Computed values

LAK gives Nb5C2N3 (P-6m2) a DOS near EF (about ±0.2 eV) of 0.435 states/eV per atom.